DFT results

According to GGA-PBEsol, tetragonal AlMo4 (I4/m) has a wavenumber of the lowest-lying optical phonon at the Brillouin zone centre (negative if imaginary) of 183.4 1/cm, an ab-plane electron-phonon resistivity at 300 K of 29.12 micro-ohm cm, a phonon contribution to the c-axis resistivity at 300 K of 20.98 micro-ohm cm, an EPC constant λ of 0.415 and a mean free path le of conduction electrons at 300 K of 6.233 nm.
According to MACE-MPA-0 (machine-learned potential), monoclinic Al2NiCo (Cm) has a wavenumber of the lowest-lying optical phonon at the Brillouin zone centre (negative if imaginary) of 140.2 1/cm.
At the r²SCAN level, trigonal SnCd5S4Se2 (P-3m1) (on the lattice of Pb5SnS4Se2) shows a wavenumber of the lowest-lying optical phonon at the Brillouin zone centre (negative if imaginary) of -120.7 1/cm.
At the PET-MAD-S 1.6+D3(BJ) (machine-learned potential) level, monoclinic ordered In0.25Al0.75Sb0.5As0.5 (Cm) (+0.8% biaxial strain in the (010) plane) shows a wavenumber of the lowest-lying optical phonon at the Brillouin zone centre (negative if imaginary) of 41.84 1/cm.
At the r²SCAN level, monoclinic Sn2AgYS4 (P2/m) shows a wavenumber of the lowest-lying optical phonon at the Brillouin zone centre (negative if imaginary) of -50.83 1/cm.
According to rVV10, β-copper(I) iodide (P-3m1) has a wavenumber of the lowest-lying optical phonon at the Brillouin zone centre (negative if imaginary) of 29.41 1/cm.
According to r2SCAN+rVV10, monoclinic FeC2N2S2 (C2/m) (-1.5% uniaxial strain along [100]) (remark: not the ground state) has a wavenumber of the lowest-lying optical phonon at the Brillouin zone centre (negative if imaginary) of 124.9 1/cm.
At the HSE level, trigonal Sc2C (discandium carbide) (P-3m1) (+0.5% biaxial strain in the (0001) plane) shows a wavenumber of the lowest-lying optical phonon at the Brillouin zone centre (negative if imaginary) of 202.4 1/cm.